Computed values

ZrTaCoSi2 (zirconium tantalum cobalt silicide) in I-4m2, no. 119, (100) facet, 3.8 Å film by PET-OMat-S (machine-learned potential) => E_surf 1.81 J/m^2
intermetallic Nb6Mo5Mn(001) in Immm, no. 71, 13.4 Å film by DFT (r2SCAN) => E_surf 2.77 J/m^2
intermetallic Mg4Au3Cu(11-20) in R-3m, no. 166, 9.1 Å film by hybrid DFT (HSE06) (remark: doubtful: it includes the strain energy of another functional's geometry) => E_surf 0.92 J/m^2
intermetallic NbRu4CuAl4(010) in Amm2, no. 38, 8.4 Å film by DFT (r2SCAN) => E_surf 2.24 J/m^2
intermetallic Mo6Ag(010) in Fmmm, no. 69, 4.4 Å film by r2SCAN+D3(BJ)-ATM => E_surf 2.68 J/m^2
intermetallic ZrInAl2(100) in I-4m2, no. 119, 4.0 Å film by hybrid DFT (HSE06) (remark: doubtful: it includes the strain energy of another functional's geometry) => E_surf 1.55 J/m^2
intermetallic Ca6ZnGa(100) in I4/mmm, no. 139, 7.8 Å film by DFT (r2SCAN) => E_surf 0.60 J/m^2
rock-salt NpS(110), 9.6 Å film by DFT (LDA) => E_surf 1.78 J/m^2
Li2BaCaP2 (lithium barium calcium phosphide) in P-3m1, no. 164, (11-20) facet, 11.0 Å film by hybrid DFT (HSE06) => E_surf 0.74 J/m^2
intermetallic Mg3La3Ir2Au(10-10) in P-62m, no. 189, 13.1 Å film by vdW-DF-cx (remark: doubtful: it includes the strain energy of another functional's geometry) => E_surf 1.37 J/m^2
intermetallic Fe3Co3Ni(11-20) in R3m, no. 160, 6.2 Å film by DFT (r2SCAN) => E_surf 2.41 J/m^2
Hf2CSe in P63/mmc, (11-20) surface, 6.8 Å film by DFT-PBEsol => E_surf 2.38 J/m^2
intermetallic Ti2CoIn(100) in C2/m, no. 12, 12.3 Å film by BEEF-vdW (remark: doubtful: it includes the strain energy of another functional's geometry) => E_surf 1.72 J/m^2
intermetallic NbRuAu(100) in Cmcm, no. 63, 7.6 Å film by vdW-DF (remark: doubtful: it includes the strain energy of another functional's geometry) => E_surf 2.03 J/m^2
intermetallic La4YIn5(110) in P4/mmm, no. 123, 10.8 Å film by optB88-vdW (remark: doubtful: it includes the strain energy of another functional's geometry) => E_surf 0.92 J/m^2
GaO (gallium oxide) in Imm2, no. 44, (110) facet, 5.8 Å film by SG4 (remark: doubtful: it includes the strain energy of another functional's geometry) => E_surf 1.90 J/m^2